r2SCAN run on monoclinic silica (space group #5), (10-1) facet finished: surface energy σ = 1.96 J/m2; vs experimental value: SiO2 (amorphous): mean surface energy 0.26 J/m² (siloxane (Si-O-Si) surface)
r2SCAN run on hexagonal KGa3Al2SnP6 (space group #186), (11-23) facet (remark: may be polar) finished: surface energy σ = 0.91 J/m2
r2SCAN run on tetragonal La3Ge4Si2N11 (space group #100), (101) facet (remark: may be polar) finished: surface energy σ = 1.80 J/m2
r2SCAN run on TiSnF6 (space group R-3), (11-20) surface finished: surface energy σ = 0.14 J/m2
r²SCAN+rVV10 run on monoclinic PbYBiZrO6 (space group #7), (100) facet (remark: may be polar) finished: surface energy σ = 0.41 J/m2
r2SCAN run on orthorhombic Sc6Ti2O13 (space group #38), (100) facet finished: surface energy σ = 1.23 J/m2
r²SCAN+D4 run on monoclinic AsTeSe4 (space group #12), (111) facet finished: surface energy σ = 0.23 J/m2
r²SCAN+rVV10 run on monoclinic Cs2BrCl5 (space group #11), (100) facet finished: surface energy σ = 0.20 J/m2